crystal	symmetry	case	theory	remark	theoretical direct band gap [eV]
Cd5S2Te3 (1 0 0) surface	Imm2	slab thickness = 8.8 Å	LDA	-	1.439
La2PdO2 (1 0 1) surface	I4/mmm	slab thickness = 11.3 Å	HSEsol	doubtful: the gap is so narrow that the bands may be crossed or inverted	0.105
CdBiS2Cl (1 0 0) surface	C2/m	slab thickness = 12.7 Å	r²SCAN+D3(BJ)	-	1.126
NaLiZnSe2 (0 1 0) surface	C2/m	slab thickness = 8.1 Å	HSE	-	2.801